{"compound": "NdSb2O4Cl", "space_group": "P4/mmm", "method": "HSE06", "remark": "doubtful", "calculated bandgap energy [eV]": 1.50}
{"compound": "Pb2V3HfC2", "space_group": "P3m1", "method": "LAK", "calculated bandgap energy [eV]": 0.00}